First-principles data

r²SCAN+U gives triclinic HgSc₅Cr₅F₃₀ (#1) an incompressibility of 25 GPa. r²SCAN+U predicts that TlFeO3 (R3c) has an incompressibility of 161 GPa. r2SCAN predicts that monoclinic CaVO₃ (#4) has a D_calc of 3.05 g/cm³ and a cohesive energy of 6.04 eV/atom. Experimentally, CaVO3 (perovskite type, Pnma) has a density of 4.291 g/cm³ (X-ray cell volume). r2SCAN predicts that monoclinic ordered Sn₀.₅Ge₀.₅ (1 0 0) (#12) has an ionization potential of 4.67 eV. r2SCAN predicts that orthorhombic Zn₄HfN₄ (#58) has a magnetic moment per atom of 0.00 μB per atom. r2SCAN gives monoclinic Lu₂VMnC₃ (0 0 1) (#8) a surface energy γ of 1.69 J/m2. r2SCAN gives monoclinic Ti₂ON₂ (0 0 1) (#12) a surface energy γ of 0.91 J/m2. r2SCAN predicts that rhombohedral PtSi₃ (#166) has a formation energy from the elements of -0.30 eV/atom. r²SCAN+DMFT at 600 K with a fixed double counting, paramagnetic gives Hf2Ti3Fe8Sb3 (Pm-3m) (double counting: fixed, bands: r2scan, kelvin: 600) a band gap of the paramagnetic state from DMFT of 0.0 eV, a largest PM-state long-lived site magnetic moment along one axis calculated with DMFT of 0.61 Bohr magnetons and a largest equal-time local moment along one axis in DMFT of 1.73 Bohr magnetons. r2SCAN predicts that monoclinic Cu₄Ti₃S₆ (0 0 1) (#11) (remark: perhaps lowered by a distortion) has a surface energy γ of 0.60 J/m2. r²SCAN+rVV10 predicts that Mg2WSe4 (P21/c) has a magnetic moment per atom of 0.00 μB per atom. r²SCAN+U gives tetragonal Li₂CuVO₄ (#121) a D_calc of 3.72 g/cm³ and a decomposition energy (negative if stable) of 25 meV per atom. r²SCAN+rVV10 predicts that monoclinic WNi₃P₄ (#14) has a D_calc of 7.82 g/cm³, a decomposition energy (negative if stable) of 44 meV per atom, a cohesive energy of 5.13 eV/atom and a DOS at E_F of 0.29 per eV per atom. r2SCAN predicts that rock-salt RbCl (Fm-3m) (no spin) has a formation energy from the elements of -2.23 eV/atom. Experiment gives RbCl (Fm-3m) a formation enthalpy of -105 kcal/mol (293 K). r2SCAN gives Ba21Bi8Br18 (Fm-3m) a magnetic moment per atom of 0.00 μB per atom. r2SCAN gives Bi2IrTe5 (P-1) a formation energy from the elements of -0.25 eV/atom. r²SCAN+U predicts that CrO (Cccm) has a magnetic moment per atom of 0.00 μB per atom. derived from the RPA on the spins' coupling (on r²SCAN+U's orbitals) predicts that Mn2SiTe4 (I-4) has a RPA stabilisation of the most favourable antiparallel state with respect to the ferromagnet of 34 meV per magnetic atom. r2SCAN predicts that tetragonal CoNi₂Zn (#139) has a formation energy from the elements of -0.06 eV/atom. r2SCAN predicts that cubic Y₃VPd₁₂ (1 1 0) (#229) has a surface energy γ of 1.71 J/m2. r2SCAN gives triclinic Ba₃YWAs₅ (#2) a D_calc of 5.62 g/cm³, a decomposition energy (negative if stable) of 54 meV per atom and a cohesive energy of 4.41 eV/atom. r²SCAN+rVV10 predicts that tetragonal LuVBi₂ (#107) (no spin) has a volume of 25.6 A^3/atom. r2SCAN predicts that the (107) surface of ZrTe (I41md) has a surface energy γ of 1.17 J/m2. r²SCAN+rVV10 gives triclinic Ta₂NiO₄Se₂ (#2) a volume of 15.7 A^3/atom.